DFT results

When the reaction HCl + Ga(OH)<sub>2</sub>(OGa(OH)<sub>2</sub>(H<sub>2</sub>O))(H<sub>2</sub>O) → GaCl(OH)<sub>2</sub>(H<sub>2</sub>O) + Ga(OH)<sub>3</sub>(H<sub>2</sub>O) in water (purely implicit solvation in pure water, undissociated molecules at 1 M) is calculated with r2SCAN-D4/SMD//B3LYP-D4 (remark: checked against only a few measurements), the change in Gibbs energy on reaction at 25 °C is -20.9 kJ/mol.
When the reaction N-H* + Mo(C6H6)2 → N-Mo(C6H6)(C6H6·H)* on β-Si<sub>3</sub>N<sub>4</sub>(0001) with 6.0 OH/nm² and 6.0 NH/nm² (slab cell with a surface area of 1.50 nm²) is calculated with HSE06-D3(BJ)//r2SCAN+rVV10 (remark: not checked against measurements; a structure isn't fully relaxed; the path runs on past a lower product; the path was followed in a higher electronic state; the slab has a lower form), the ΔE<sub>rxn</sub> (separated reactants → adsorbed products) is 1.57 eV.